Computed values

- amorphous InGaZnO4 of low density (5.24 g/cm³), O atom (bonded to 2 In and 2 Zn; 3.82 Å from the defect) at interstitial H (charge -1; as H on metal; nearest metals Ga at 1.6 Å, Ga at 1.8 Å, Ga at 2.6 Å, Zn at 2.7 Å and Zn at 3.4 Å): r²SCAN (remark: such values missed their lab check; a learned potential made the glass; usually not the lowest form at this charge) quadrupole coupling C_Q of ¹⁷O 2.52 MHz, field-gradient asymmetry η 0.19
- atomic H adsorbed on Co(0001): optB88-vdW//rev-vdW-DF2 (remark: the same calculation in rev-vdW-DF2 missed its lab check) formation energy (against H2(g)) -0.50 eV
- beryllium-doped wurtzite ZnO (25% of cation sites), (0001) film, equibiaxial strain -3%, one SQS realization (Zn₃₆Be₁₂O₄₈), single polarization domain: r2SCAN+rVV10 (remark: not checked against measurements) elastic constant C11 258 GPa, elastic constant C12 148 GPa, elastic constant C13 120 GPa, elastic constant C33 284 GPa, elastic constant C44 42 GPa
- CC(O)CCO adsorbed on Mo(321): rev-vdW-DF2 net Bader charge on the adsorbate -2.90 e, work function change on adsorption (one adsorbate per 1.11 nm²) 0.31 eV, highest harmonic wavenumber of the adsorbate 1248 cm-1
- an O vacancy in amorphous In-Ga-Zn oxide (In:Ga:Zn = 4:2:3), 168-atom sample no. 5: r²SCAN (remark: a learned potential made the glass; not checked against measurements) mean energy over all O sites, relative to the most stable form found (charge +2, each only locally relaxed) 1.62 eV, standard deviation of the energy over all O sites (charge +2, each only locally relaxed) 0.82 eV
- restructured surface of fluorine-containing amorphous SiO₂ following uptake of 2.8 HF per nm², reaction HF(g) → HF(surface, split or whole), surface unit cell of 1.45 nm²: (RPA+rSE)@PBEsol//r2SCAN+rVV10 (remark: not checked against measurements; a rebuilt layer, which a real surface needn't reach; one patch of a glass that a learned potential made) mean reaction energy (from zero up to this coverage) -0.76 eV
- the reaction (CH3)2NNH2* → N(CH3)2* + NH2* on Rh(111) precovered with 6.0 N per nm², 1.01 nm² cell: rev-vdW-DF2 (remark: this method missed its lab check on clean surfaces' barriers; the layer has a lower arrangement that the search missed; the layer rearranges into a higher form than its reference, and a lower one may exist) activation barrier from the adsorbed reactant 0.72 eV, reverse activation barrier from the separately adsorbed products 1.07 eV, energy of the transition state less that on the clean surface, both relative to the gas 0.30 eV
- amorphous InGaZnO_x (In/Ga/Zn molar ratio 2/1/1), In atom (neighbours O at 2.13, 2.16, 2.16, 2.19, 2.22 and 2.27 Å; nearest metal In at 3.08 Å; 3.82 Å from the defect) at an O vacancy (charge +1; the missing O was bonded to 2 In and 2 Zn; nearest metals Zn at 2.2 Å, In at 2.2 Å, In at 2.3 Å, Zn at 2.5 Å and Zn at 3.5 Å): LAK on r2SCAN geometries (remark: a learned potential made the glass; it may ionize in a larger cell; this form is never the stable one in HSE06) net s spin on the atom (in its PAW sphere) 0.003 electrons, net p spin on the atom (in its PAW sphere) -0.001 electrons, net d spin on the atom (in its PAW sphere) 0.000 electrons